Simulation summary

At the EAM (force field) level, CuNiCo$_{2}$ [R3m, No. 160] shows a bulk modulus K of 159 GPa. At the GGA-PBEsol level, Al$_{3}$Cu$_{3}$Pt$_{4}$ [P3m1, No. 156] shows a bulk modulus K of 169 GPa. At the PET-OMat-S (machine-learned potential) level, Ni$_{5}$Mn [P$\bar{6}$2m, No. 189] shows a bulk modulus K of 108 GPa. According to GGA-PBEsol, NbGaSr$_{2}$O$_{6}$ [I4/m, No. 87] has a bulk modulus K of 171 GPa. At the PET-MAD-S 1.6 (machine-learned potential) level, SnInSb [P6$_{3}$mc, No. 186] shows a bulk modulus K of 30 GPa. According to EAM (force field), Pd5PtAl2 [I4/mmm] has a bulk modulus K of 157 GPa. According to DFT-LDA, Sn$_{3}$Ni$_{2}$ [R$\bar{3}$c, No. 167] (remark: doubtful: the cell is unstable against strain in DFT) has a bulk modulus K of 106 GPa. At the PET-OMAD-S (machine-learned potential) level, CsIBr [Cm, No. 8] shows a bulk modulus K of 9 GPa. At the PET-MAD-S 1.6 (machine-learned potential) level, PdPtMg$_{3}$ [Cmcm, No. 63] shows a bulk modulus K of 80 GPa. At the PET-OMat-S (machine-learned potential) level, Al$_{5}$As$_{3}$Se$_{3}$ [Pmm2, No. 25] shows a bulk modulus K of 44 GPa. At the HSE06 hybrid DFT level, CuCo$_{2}$Mo [I4/mmm, No. 139] shows a bulk modulus K of 262 GPa. According to PET-OMat-S (machine-learned potential), ZrTaW4 [P63mc] has a bulk modulus K of 217 GPa.